Relaxed structures from a DFT study of a vacancy of Zn next to a vacancy of Zn in ZnTe (F-43m)

They can include metastable forms and reference structures, such as a clean host or a free molecule. Learned potentials proposed many of the starting structures, and made any amorphous part.

A periodic cell (Te128Zn126, charge -2), relaxed in r2SCAN:
254
Lattice="-12.2286 12.2286 12.2286 12.2286 -12.2286 12.2286 12.2286 12.2286 -12.2286" pbc="T T T"
Te 10.696 10.697 -7.645
Zn 6.111 6.116 -6.109
Zn 12.231 6.111 -6.101
Zn 9.164 9.175 -6.106
Zn 15.283 9.161 -6.112
Zn 6.11 12.232 -6.104
Zn 12.224 12.224 -6.113
Te 7.641 4.588 -4.583
Te 13.759 4.591 -4.589
Te 4.582 7.643 -4.579
Te 16.817 7.637 -4.589
Te 10.694 7.65 -4.58
Te 7.635 10.7 -4.576
Te 13.754 10.698 -4.583
Te 4.583 13.757 -4.572
Te 10.696 13.752 -4.585
Zn 6.114 3.058 -3.056
Zn 12.235 3.069 -3.065
Zn 15.272 6.111 -3.06
Zn 3.048 6.116 -3.049
Zn 9.165 6.122 -3.048
Zn 6.094 9.184 -3.029
Zn 12.215 9.179 -3.044
Zn 3.065 12.222 -3.016
Zn 9.159 12.236 -3.042
Zn 6.12 15.289 -3.038
Zn 3.063 18.339 -3.046
Te 4.582 4.583 -1.525
Te 10.696 4.589 -1.525
Te 16.81 4.592 -1.536
Te 1.537 7.65 -1.51
Te 7.639 7.646 -1.52
Te 13.751 7.65 -1.523
Te 4.593 10.705 -1.494
Te 10.689 10.702 -1.516
Te 1.563 13.758 -1.478
Te 7.642 13.76 -1.519
Te 4.589 16.819 -1.519
Zn 21.372 3.035 -0.039
Zn 3.045 3.053 -0.006
Zn 9.174 3.053 -0.003
Zn 15.279 3.061 -0.018
Zn 6.112 6.119 0.013
Zn 12.218 6.122 0.006
Zn 18.338 6.111 -0.01
Zn 9.137 9.199 0.035
Zn 15.277 9.175 0.008
Zn 12.213 12.237 0.013
Zn 0.027 18.32 0.027
Zn 3.059 21.39 0.002
Zn 3.024 9.214 0.065
Zn 0.125 12.194 0.127
Zn 6.071 12.31 0.082
Zn 3.169 15.237 0.091
Te 4.58 1.523 1.524
Te 10.703 1.524 1.528
Te 16.815 1.529 1.516
Te 22.914 1.525 1.512
Te 1.525 4.585 1.526
Te 7.643 4.573 1.528
Te 13.754 4.588 1.53
Te -1.512 7.648 1.537
Te 4.594 7.641 1.536
Te 10.691 7.647 1.533
Te 13.748 10.7 1.537
Te 10.691 13.76 1.531
Te 1.543 16.789 1.545
Te 4.582 19.865 1.532
Te 1.508 22.928 1.508
Te 7.622 10.708 1.551
Te 4.522 13.663 1.647
Te -1.48 13.759 1.563
Te 1.695 10.749 1.696
Zn 3.047 -0.009 3.048
Zn 15.29 0.004 3.047
Zn -0.007 3.052 3.045
Zn 18.34 3.055 3.047
Zn 0.062 9.214 3.022
Zn 6.141 15.187 3.032
Zn 9.175 -0.004 3.056
Zn 21.394 -0.006 3.05
Zn 6.111 3.054 3.06
Zn 12.228 3.058 3.057
Zn 3.057 6.13 3.059
Zn 9.159 6.118 3.06
Zn 15.281 6.116 3.06
Zn 6.039 9.229 3.137
Zn 12.201 9.185 3.078
Zn -3.017 12.222 3.065
Zn 9.089 12.313 3.104
Zn -3.049 18.341 3.061
Zn 3.079 18.298 3.08
Zn 0.001 21.39 3.058
Zn 0.084 15.24 3.174
Te 1.643 13.667 4.517
Te 7.639 -4.592 4.589
Te 13.76 -4.584 4.587
Te 19.869 -4.584 4.586
Te 4.585 -1.531 4.585
Te 10.704 -1.531 4.588
Te 16.814 -1.526 4.586
Te 1.523 1.523 4.58
Te 7.647 1.523 4.591
Te 13.759 1.527 4.588
Te 19.869 1.527 4.584
Te -1.528 4.582 4.582
Te 4.585 4.58 4.586
Te 10.697 4.583 4.59
Te 16.814 4.584 4.586
Te -4.58 7.643 4.583
Te 1.53 7.638 4.594
Te 7.638 7.64 4.579
Te 13.75 7.643 4.59
Te -1.495 10.705 4.593
Te 10.665 10.706 4.579
Te 4.58 10.798 4.586
Te -4.573 13.757 4.584
Te -1.525 16.823 4.59
Te 4.586 16.764 4.585
Te 1.531 19.866 4.582
Te 7.525 13.665 4.654
Zn 3.127 9.226 6.038
Zn 9.084 15.239 5.998
Zn 9.169 -3.067 6.113
Zn 15.284 -3.055 6.121
Zn 6.122 -0.009 6.123
Zn 12.234 -0.005 6.121
Zn -3.059 3.057 6.115
Zn 3.059 3.053 6.112
Zn 9.177 3.053 6.126
Zn 15.288 3.055 6.124
Zn -6.111 6.116 6.112
Zn 0.009 6.117 6.114
Zn 6.111 6.13 6.113
Zn 12.221 6.115 6.124
Zn -3.03 9.184 6.094
Zn 9.108 9.215 6.15
Zn 15.28 9.174 6.117
Zn -6.104 12.233 6.11
Zn 12.187 12.222 6.107
Zn 0.081 12.312 6.067
Zn 3.033 15.188 6.138
Zn -3.04 15.29 6.121
Zn 6.091 18.298 6.092
Te 7.474 10.748 7.475
Te 4.65 13.664 7.526
Te 13.746 -7.647 7.646
Te 4.59 1.523 7.647
Te -4.585 4.587 7.642
Te 1.527 4.572 7.644
Te 7.645 4.585 7.645
Te -1.522 7.645 7.64
Te 4.576 7.641 7.638
Te 10.682 7.649 7.635
Te -4.577 10.7 7.635
Te 1.547 10.709 7.622
Te 13.744 10.701 7.639
Te -1.52 13.76 7.642
Te 10.65 13.759 7.608
Te 7.627 16.789 7.627
Te 10.701 -4.585 7.653
Te 7.662 -1.528 7.662
Te 13.762 -1.527 7.655
Te 10.713 1.526 7.659
Te 13.754 4.581 7.655
Zn 9.043 12.194 9.043
Zn 9.144 -6.137 9.144
Zn 0.033 9.198 9.137
Zn 6.146 9.214 9.108
Zn 3.099 12.311 9.089
Zn 6 15.239 9.083
Zn 6.113 -3.067 9.169
Zn 12.231 -3.055 9.191
Zn 3.055 -0.004 9.176
Zn 9.208 -0.01 9.208
Zn 12.255 3.035 9.211
Zn -0.004 3.053 9.175
Zn 6.126 3.052 9.178
Zn -3.049 6.121 9.166
Zn 3.057 6.118 9.16
Zn 9.177 6.115 9.178
Zn -6.106 9.174 9.164
Zn 12.209 9.172 9.169
Zn -3.042 12.237 9.159
Te 10.64 10.715 10.641
Te 10.689 -7.648 10.689
Te 7.653 -4.585 10.701
Te 4.588 -1.532 10.704
Te 1.528 1.524 10.704
Te 7.659 1.525 10.713
Te -1.525 4.589 10.696
Te 4.589 4.583 10.697
Te 10.71 4.582 10.71
Te -4.581 7.65 10.695
Te 1.532 7.646 10.692
Te 7.633 7.649 10.682
Te 13.747 7.643 10.699
Te -7.645 10.697 10.696
Te -1.518 10.702 10.689
Te 4.577 10.706 10.666
Te -4.586 13.752 10.697
Te 1.528 13.76 10.692
Te 7.607 13.758 10.65
Te 10.757 -1.513 10.758
Zn 12.221 -6.114 12.221
Zn 9.19 -3.056 12.231
Zn 6.121 -0.006 12.234
Zn -3.064 3.069 12.236
Zn 3.057 3.058 12.229
Zn -6.101 6.11 12.232
Zn 0.006 6.121 12.22
Zn 6.123 6.115 12.222
Zn -3.045 9.178 12.216
Zn 3.077 9.184 12.201
Zn 9.168 9.173 12.209
Zn -6.113 12.224 12.225
Zn 0.011 12.236 12.214
Zn 6.105 12.222 12.188
Zn 12.191 12.218 12.191
Zn 9.21 3.035 12.255
Te 7.645 -7.647 13.746
Te 10.699 7.644 13.746
Te 1.537 10.7 13.748
Te 7.637 10.702 13.745
Te 4.586 -4.585 13.759
Te 7.655 -1.527 13.762
Te 4.587 1.527 13.759
Te -4.587 4.591 13.76
Te 1.53 4.588 13.755
Te 7.654 4.581 13.754
Te 4.589 7.643 13.751
Te -1.523 7.65 13.752
Te -4.584 10.697 13.755
Zn 9.178 -6.114 15.277
Zn 6.12 -3.055 15.284
Zn 3.047 0.004 15.291
Zn -0.018 3.062 15.28
Zn 6.124 3.055 15.288
Zn -3.059 6.112 15.273
Zn 3.06 6.116 15.282
Zn -6.112 9.16 15.284
Zn 0.008 9.175 15.278
Zn 6.116 9.174 15.281
Te 4.585 -1.527 16.815
Te 1.515 1.529 16.817
Te -1.535 4.593 16.811
Te 4.586 4.584 16.815
Zn 3.047 3.054 18.341
Zn -0.009 6.112 18.338
Te 4.585 -4.585 19.87
Te 4.584 1.527 19.87
Zn 3.05 -0.006 21.395
Zn -0.039 3.035 21.373
Te 1.511 1.525 22.915

A periodic cell (Te128Zn126, charge -2), relaxed in HSE06:
254
Lattice="-12.2927 12.2927 12.2927 12.2927 -12.2927 12.2927 12.2927 12.2927 -12.2927" pbc="T T T"
Zn 12.296 9.21 -9.212
Te 13.835 7.683 -7.678
Te 10.747 10.751 -7.68
Zn 6.141 6.149 -6.138
Zn 12.301 6.15 -6.125
Zn 9.207 9.225 -6.132
Zn 15.369 9.205 -6.132
Zn 6.133 12.286 -6.132
Zn 12.287 12.282 -6.14
Zn 9.194 15.338 -6.142
Te 7.681 4.61 -4.61
Te 13.833 4.623 -4.607
Te 4.605 7.686 -4.596
Te 10.751 7.695 -4.602
Te 7.669 10.755 -4.591
Te 13.826 10.751 -4.599
Te 4.605 13.823 -4.586
Te 10.754 13.822 -4.605
Zn 12.309 3.091 -3.078
Zn 9.223 6.15 -3.07
Zn 15.356 6.141 -3.066
Zn 12.279 9.226 -3.05
Zn 9.209 12.299 -3.055
Zn 6.153 15.373 -3.052
Zn 3.082 18.454 -3.07
Zn 3.065 6.158 -3.049
Zn 6.125 9.229 -3.035
Zn 3.093 12.244 -3.046
Te 4.603 4.565 -1.565
Te 10.756 4.613 -1.53
Te 16.907 4.606 -1.547
Te 1.561 7.716 -1.473
Te 7.686 7.676 -1.534
Te 13.822 7.69 -1.522
Te 4.613 10.75 -1.473
Te 10.738 10.757 -1.517
Te 7.689 13.84 -1.531
Te 1.611 13.889 -1.539
Te 4.618 16.929 -1.543
Zn 6.207 6.04 -0.056
Zn 3.064 3.038 -0.016
Zn 21.485 3.046 -0.034
Zn 9.245 3.052 -0.001
Zn 15.36 3.078 -0.023
Zn 18.434 6.13 -0.011
Zn 12.275 6.16 0.015
Zn 9.173 9.249 0.042
Zn 15.355 9.221 0.017
Zn 12.272 12.297 0.025
Zn 0.019 18.438 0.02
Zn 3.08 21.503 0.004
Zn 3.164 9.158 0.13
Zn 6.102 12.404 0.077
Zn 3.207 15.381 0.113
Te 4.61 1.52 1.535
Te 10.774 1.52 1.54
Te 16.905 1.544 1.524
Te 23.031 1.518 1.522
Te 1.522 4.565 1.522
Te 7.715 4.57 1.548
Te 13.824 4.613 1.536
Te 4.667 7.493 1.5
Te 10.737 7.697 1.548
Te 16.904 7.676 1.537
Te 10.738 13.827 1.544
Te 1.547 16.915 1.548
Te 1.53 23.044 1.531
Te -1.474 7.716 1.562
Te 7.638 10.774 1.557
Te 13.821 10.758 1.551
Te 4.552 13.788 1.628
Te -1.539 13.889 1.612
Te 2.064 10.652 2.064
Zn 6.014 9.206 3.005
Zn 18.434 -3.066 3.064
Zn 3.072 -0.018 3.073
Zn 9.23 -0.01 3.072
Zn 15.369 0.015 3.061
Zn 21.499 -0.016 3.064
Zn -0.017 3.038 3.065
Zn 6.155 3.049 3.075
Zn 12.279 3.091 3.075
Zn 18.441 3.076 3.061
Zn 3.074 6.062 3.075
Zn 15.358 6.145 3.076
Zn -3.05 6.158 3.066
Zn 9.168 6.199 3.092
Zn 12.257 9.244 3.1
Zn -3.047 12.244 3.093
Zn 9.127 12.378 3.142
Zn 6.179 15.275 3.062
Zn 3.106 18.409 3.106
Zn -3.071 18.454 3.082
Zn 0.129 9.158 3.165
Zn 0.112 15.381 3.208
Te 4.043 10.723 4.044
Te 7.69 -4.617 4.62
Te 19.962 -4.599 4.615
Te 4.614 -1.546 4.615
Te 10.767 -1.544 4.614
Te 16.893 -1.534 4.609
Te 1.534 1.52 4.611
Te 7.696 1.521 4.619
Te 13.826 1.547 4.61
Te 19.957 1.519 4.607
Te -1.566 4.565 4.604
Te 4.626 4.568 4.627
Te 10.733 4.632 4.605
Te 16.905 4.608 4.611
Te -4.596 7.686 4.605
Te 13.822 7.688 4.605
Te 7.624 7.755 4.601
Te -1.474 10.75 4.614
Te 10.718 10.766 4.61
Te -4.587 13.823 4.606
Te 1.627 13.788 4.552
Te -1.543 16.929 4.619
Te 4.613 16.866 4.614
Te 1.5 7.492 4.668
Te 7.55 13.739 4.679
Zn 3.004 9.206 6.015
Zn 9.124 15.29 6.042
Zn 9.23 -3.09 6.148
Zn 15.367 -3.082 6.142
Zn 12.293 0.007 6.144
Zn -6.139 6.149 6.142
Zn 6.131 6.186 6.132
Zn 12.277 6.162 6.146
Zn -3.036 9.229 6.125
Zn 15.356 9.227 6.142
Zn -6.133 12.286 6.133
Zn 12.245 12.297 6.142
Zn 0.077 12.404 6.102
Zn 6.133 18.39 6.134
Zn 6.151 -0.012 6.152
Zn 3.074 3.049 6.155
Zn 9.214 3.088 6.15
Zn 15.372 3.068 6.157
Zn -0.057 6.04 6.208
Zn 9.146 9.3 6.227
Zn 3.061 15.275 6.18
Zn -3.052 15.372 6.154
Te 4.601 7.755 7.625
Te 1.556 10.774 7.639
Te 7.552 10.86 7.552
Te 4.679 13.739 7.551
Te 13.825 -7.677 7.701
Te 4.619 -4.617 7.691
Te 10.766 -4.614 7.705
Te 7.693 -1.547 7.693
Te 13.834 -1.535 7.682
Te 4.618 1.521 7.697
Te 10.763 1.547 7.691
Te -4.611 4.61 7.682
Te 1.548 4.57 7.716
Te 7.674 4.629 7.675
Te 13.835 4.628 7.673
Te -1.534 7.676 7.687
Te 10.739 7.689 7.67
Te -4.591 10.755 7.669
Te 13.813 10.755 7.671
Te -1.532 13.84 7.69
Te 10.715 13.831 7.667
Te 7.675 16.875 7.675
Zn 6.226 9.3 9.147
Zn 9.126 12.219 9.127
Zn 3.141 12.378 9.128
Zn 6.042 15.29 9.124
Zn 9.198 -6.185 9.198
Zn 6.148 -3.09 9.23
Zn 12.335 -3.09 9.22
Zn 3.071 -0.01 9.231
Zn 9.213 0.008 9.213
Zn -0.002 3.052 9.245
Zn 6.15 3.088 9.214
Zn 12.312 3.098 9.215
Zn -3.071 6.15 9.224
Zn 3.092 6.199 9.169
Zn 9.221 6.159 9.222
Zn -6.133 9.225 9.207
Zn 0.041 9.249 9.173
Zn 12.271 9.219 9.215
Zn -3.056 12.299 9.21
Zn -6.143 15.338 9.195
Te 4.605 4.632 10.733
Te 1.547 7.697 10.738
Te 7.669 7.689 10.74
Te -7.681 10.751 10.748
Te -1.518 10.757 10.739
Te 4.61 10.766 10.719
Te 10.728 10.761 10.729
Te 1.544 13.827 10.739
Te 7.666 13.831 10.715
Te 10.755 -7.688 10.756
Te 7.704 -4.614 10.767
Te 4.614 -1.544 10.768
Te 10.769 -1.549 10.77
Te 1.539 1.52 10.774
Te 7.69 1.547 10.764
Te -1.531 4.613 10.756
Te 10.762 4.614 10.762
Te -4.603 7.695 10.752
Te 13.825 7.69 10.752
Te -4.605 13.822 10.754
Zn 12.018 0.371 12.019
Zn 6.141 12.297 12.246
Zn 12.291 -6.158 12.291
Zn 9.22 -3.09 12.336
Zn 6.144 0.007 12.294
Zn -3.078 3.091 12.31
Zn 3.075 3.091 12.28
Zn 9.215 3.098 12.313
Zn -6.126 6.15 12.302
Zn 0.014 6.16 12.276
Zn 6.145 6.162 12.278
Zn -3.051 9.226 12.279
Zn 3.099 9.244 12.258
Zn 9.214 9.219 12.272
Zn -6.14 12.282 12.288
Zn 0.024 12.297 12.272
Zn 12.27 12.268 12.271
Te 7.7 -7.677 13.826
Te 7.681 -1.535 13.834
Te 4.609 1.547 13.827
Te -4.607 4.623 13.834
Te 1.535 4.613 13.824
Te 7.672 4.628 13.836
Te -7.679 7.683 13.835
Te -1.523 7.69 13.823
Te 4.604 7.688 13.823
Te 10.751 7.69 13.825
Te -4.6 10.751 13.827
Te 1.55 10.758 13.821
Te 7.67 10.755 13.814
Zn 6.142 -3.082 15.368
Zn 3.06 0.015 15.369
Zn -0.023 3.078 15.361
Zn 6.156 3.068 15.373
Zn -3.066 6.141 15.357
Zn 3.076 6.145 15.358
Zn -6.133 9.205 15.37
Zn 0.016 9.221 15.355
Te 4.608 -1.534 16.893
Te 1.523 1.544 16.906
Te -1.548 4.606 16.908
Te 4.61 4.608 16.905
Te 1.536 7.676 16.904
Zn 3.061 3.076 18.442
Zn -0.011 6.13 18.435
Te 4.614 -4.599 19.963
Te 4.607 1.518 19.957
Zn 3.063 -0.016 21.499
Zn -0.035 3.046 21.486
Te 1.521 1.518 23.032

A periodic cell (Te128Zn126, charge -3, net moment 1 μB), relaxed in HSE06:
254
Lattice="-12.2927 12.2927 12.2927 12.2927 -12.2927 12.2927 12.2927 12.2927 -12.2927" pbc="T T T"
Te 10.753 10.754 -7.685
Zn 12.294 6.136 -6.132
Zn 6.142 6.151 -6.141
Zn 9.211 9.224 -6.138
Zn 15.364 9.201 -6.144
Zn 6.142 12.298 -6.137
Zn 12.291 12.291 -6.147
Te 7.68 4.613 -4.606
Te 13.829 4.614 -4.609
Te 4.606 7.685 -4.603
Te 10.749 7.69 -4.604
Te 16.903 7.671 -4.613
Te 7.675 10.758 -4.601
Te 13.828 10.753 -4.608
Te 4.609 13.828 -4.597
Zn 6.141 3.077 -3.071
Zn 12.299 3.086 -3.079
Zn 15.351 6.136 -3.075
Zn 9.209 6.158 -3.06
Zn 12.28 9.226 -3.061
Zn 9.209 12.305 -3.059
Zn 6.153 15.37 -3.054
Zn 3.082 18.43 -3.06
Zn 6.12 9.24 -3.042
Zn 3.077 12.288 -3.028
Te 7.681 1.536 -1.536
Te 4.605 4.611 -1.534
Te 10.749 4.616 -1.53
Te 16.9 4.609 -1.544
Te 1.535 7.681 -1.532
Te 7.676 7.691 -1.526
Te 13.823 7.69 -1.53
Te 4.608 10.76 -1.501
Te 10.746 10.759 -1.527
Te 1.556 13.823 -1.493
Te 7.683 13.831 -1.529
Te 4.611 16.903 -1.53
Te 1.534 19.97 -1.532
Zn 12.302 0.012 -0.014
Zn 21.483 3.045 -0.04
Zn 3.059 3.072 -0.005
Zn 9.215 3.08 0.004
Zn 15.358 3.077 -0.019
Zn 18.429 6.137 -0.013
Zn 6.13 6.165 0.018
Zn 12.279 6.158 0.01
Zn 15.357 9.224 0.008
Zn 9.181 9.253 0.038
Zn 0.03 18.406 0.031
Zn 3.077 21.497 0.006
Zn 2.994 9.273 0.061
Zn 0.108 12.215 0.108
Zn 6.091 12.376 0.084
Zn 3.18 15.298 0.087
Te 4.605 1.535 1.535
Te 10.755 1.536 1.538
Te 16.902 1.535 1.524
Te 23.039 1.534 1.524
Te 1.532 4.612 1.533
Te 7.678 4.612 1.541
Te 13.825 4.613 1.539
Te 19.974 4.602 1.526
Te -1.533 7.681 1.536
Te 4.602 7.696 1.537
Te 10.745 7.691 1.544
Te 13.82 10.758 1.544
Te 10.748 13.831 1.536
Te 1.549 16.872 1.55
Te -1.533 19.97 1.535
Te 4.608 19.964 1.541
Te 1.527 23.046 1.528
Te 7.66 10.77 1.559
Te 4.545 13.746 1.648
Te -1.493 13.823 1.557
Te 1.681 10.828 1.682
Zn 0.06 9.273 2.995
Zn 6.17 15.255 3.049
Zn 3.068 -0.009 3.069
Zn 9.22 -0.002 3.074
Zn 15.369 0.005 3.064
Zn 21.507 -0.005 3.063
Zn -0.006 3.073 3.06
Zn 6.141 3.078 3.078
Zn 12.29 3.077 3.078
Zn 18.434 3.07 3.061
Zn 3.072 6.171 3.072
Zn 9.201 6.165 3.09
Zn 15.36 6.151 3.077
Zn 12.261 9.24 3.099
Zn 6.076 9.266 3.144
Zn -3.029 12.288 3.078
Zn 9.135 12.376 3.128
Zn -3.061 18.43 3.083
Zn 3.094 18.38 3.095
Zn 0.005 21.497 3.078
Zn 0.086 15.299 3.181
Te 1.648 13.746 4.546
Te 13.83 -4.609 4.611
Te 19.973 -4.608 4.609
Te 4.609 -1.542 4.61
Te 10.758 -1.539 4.612
Te 16.902 -1.534 4.61
Te 1.534 1.535 4.606
Te 7.684 1.535 4.614
Te 13.83 1.536 4.613
Te 19.973 1.536 4.607
Te -1.534 4.611 4.606
Te 4.609 4.613 4.61
Te 10.753 4.611 4.614
Te 16.902 4.609 4.61
Te -4.604 7.685 4.607
Te 1.536 7.696 4.603
Te 7.682 7.697 4.617
Te 13.822 7.685 4.613
Te -1.502 10.76 4.609
Te 10.72 10.76 4.611
Te 4.606 10.863 4.607
Te -4.597 13.828 4.61
Te -1.53 16.903 4.612
Te 4.609 16.851 4.61
Te 1.54 19.964 4.608
Te 7.57 13.746 4.674
Zn 9.132 15.298 6.039
Zn 9.213 -3.089 6.142
Zn -3.072 3.077 6.142
Zn 3.077 3.078 6.142
Zn -6.141 6.151 6.143
Zn 0.017 6.165 6.13
Zn 6.147 6.171 6.148
Zn -3.042 9.24 6.121
Zn 15.358 9.223 6.15
Zn 3.142 9.266 6.076
Zn -6.137 12.298 6.143
Zn 12.247 12.288 6.142
Zn 0.084 12.376 6.091
Zn 6.124 18.38 6.125
Zn 15.362 -3.069 6.154
Zn 6.15 -0.009 6.151
Zn 12.297 -0.005 6.157
Zn 9.224 3.073 6.16
Zn 15.37 3.07 6.159
Zn 12.289 6.146 6.163
Zn 9.158 9.273 6.226
Zn 3.048 15.254 6.171
Zn -3.055 15.37 6.154
Te 7.538 10.828 7.539
Te 4.673 13.745 7.57
Te 10.751 -4.616 7.685
Te 7.691 -1.539 7.692
Te 13.831 -1.536 7.696
Te -1.536 1.537 7.682
Te 4.614 1.535 7.685
Te 10.764 1.534 7.696
Te -4.607 4.613 7.681
Te 1.54 4.612 7.679
Te 7.686 4.612 7.687
Te 13.829 4.602 7.694
Te -1.527 7.691 7.676
Te 4.616 7.697 7.683
Te 10.751 7.681 7.684
Te -4.601 10.758 7.676
Te 1.558 10.77 7.661
Te 13.816 10.756 7.681
Te -1.529 13.831 7.684
Te 10.712 13.823 7.663
Te 7.669 16.871 7.67
Zn 9.111 12.215 9.112
Zn 3.128 12.376 9.136
Zn 6.038 15.298 9.133
Zn 9.188 -6.18 9.189
Zn 15.349 -6.147 9.222
Zn 6.141 -3.089 9.214
Zn 12.284 -3.08 9.232
Zn 3.074 -0.002 9.221
Zn 9.243 -0.015 9.244
Zn 0.003 3.08 9.216
Zn 6.159 3.073 9.225
Zn 9.233 6.144 9.234
Zn -3.061 6.158 9.21
Zn 3.089 6.165 9.202
Zn -6.139 9.224 9.212
Zn 12.28 9.212 9.228
Zn 0.038 9.253 9.182
Zn 6.224 9.273 9.16
Zn -3.06 12.305 9.21
Zn 12.321 3.045 9.26
Te 10.744 -7.693 10.745
Te -4.605 7.69 10.75
Te 1.543 7.692 10.746
Te -1.527 10.759 10.747
Te 4.61 10.76 10.721
Te 10.724 10.763 10.725
Te 1.535 13.831 10.749
Te 7.662 13.823 10.713
Te 7.684 -4.616 10.752
Te 4.611 -1.539 10.759
Te 10.787 -1.529 10.788
Te 1.538 1.536 10.756
Te 7.695 1.534 10.765
Te -1.531 4.617 10.75
Te 4.613 4.611 10.753
Te 10.767 4.6 10.768
Te 7.683 7.681 10.752
Te -7.686 10.754 10.754
Zn 6.142 12.288 12.248
Zn 12.277 -6.149 12.278
Zn 9.231 -3.08 12.285
Zn -0.015 0.012 12.303
Zn 6.156 -0.005 12.298
Zn 9.259 3.045 12.322
Zn -3.08 3.086 12.299
Zn 3.077 3.077 12.291
Zn -6.133 6.136 12.295
Zn 6.162 6.146 12.29
Zn 0.009 6.158 12.28
Zn -3.062 9.226 12.281
Zn 3.098 9.24 12.261
Zn 9.227 9.212 12.281
Zn -6.148 12.291 12.292
Zn 12.268 12.278 12.269
Te 4.61 -4.609 13.831
Te 7.695 -1.536 13.832
Te 4.612 1.536 13.831
Te -4.61 4.615 13.829
Te 1.538 4.613 13.826
Te 7.693 4.602 13.83
Te -1.53 7.69 13.824
Te 4.612 7.685 13.823
Te -4.609 10.753 13.828
Te 1.543 10.758 13.821
Te 7.68 10.756 13.817
Zn 9.222 -6.147 15.35
Zn 6.153 -3.069 15.363
Zn 3.063 0.005 15.37
Zn -0.02 3.077 15.359
Zn 6.158 3.07 15.371
Zn -3.075 6.136 15.352
Zn 3.076 6.151 15.361
Zn -6.145 9.201 15.365
Zn 0.007 9.224 15.358
Zn 6.149 9.223 15.359
Te 4.609 -1.534 16.903
Te 1.523 1.535 16.903
Te -1.544 4.61 16.901
Te 4.609 4.609 16.903
Te -4.614 7.672 16.904
Zn 3.06 3.07 18.435
Zn -0.014 6.137 18.43
Te 4.609 -4.608 19.974
Te 4.607 1.536 19.974
Te 1.525 4.602 19.975
Zn 3.062 -0.005 21.508
Zn -0.041 3.045 21.484
Te 1.523 1.534 23.04
